According to PET-OMat-S (machine-learned potential), B2Al4N5As (space group P3m1) (remark: without LO-TO splitting) has a highest Γ-point phonon frequency of 1098 1/cm.

According to SevenNet-l3i5 (machine-learned potential), BeCd4Se3Te2 (space group Imm2, #44) (remark: without LO-TO splitting) has a highest Γ-point phonon frequency of 414 1/cm.

At the DFT (PBEsol) level, ordered W0.375Mo0.625 (space group Imm2, #44) (remark: without LO-TO splitting) shows a highest Γ-point phonon frequency of 266 1/cm.

At the SOGGA11 level, InAl4P4As (space group Imm2) (remark: without LO-TO splitting) shows a highest Γ-point phonon frequency of 447 1/cm.

According to PET-OMat-S (machine-learned potential), LiHfIrSn (space group F-43m, #216) (remark: without LO-TO splitting) has a highest Γ-point phonon frequency of 366 1/cm.

At the DFT (PBEsol) level, Ni3Ag (space group Pmm2, #25) (remark: without LO-TO splitting) shows a highest Γ-point phonon frequency of 277 1/cm.

At the PET-OMat-S (machine-learned potential) level, MgCo2Zn3Si2 (space group P3m1, #156) (remark: without LO-TO splitting) shows a highest Γ-point phonon frequency of 380 1/cm.

At the MACE-MPA-0 (machine-learned potential) level, Ta5Mo2 (space group C2/m, #12) (remark: without LO-TO splitting) shows a highest Γ-point phonon frequency of 205 1/cm.

According to SevenNet-l3i5 (machine-learned potential), PuAsTe (space group P4/nmm) (remark: doubtful: it relaxed to a cell whose proportions differ from the given one's by over 8%; without LO-TO splitting) has a highest Γ-point phonon frequency of 173 1/cm.

At the DFT (PBEsol) level, NbAg4 (space group I4/m) (remark: without LO-TO splitting) shows a highest Γ-point phonon frequency of 186 1/cm.

According to PET-MAD-S 1.6 (machine-learned potential), Al5N2As2Sb (space group Cm, #8) (remark: without LO-TO splitting) has a highest Γ-point phonon frequency of 661 1/cm.

At the WC level, fluorite-type nickel disilicide (biaxially strained by +0.75% in the (001) plane) (remark: without LO-TO splitting) shows a highest Γ-point phonon frequency of 342 1/cm.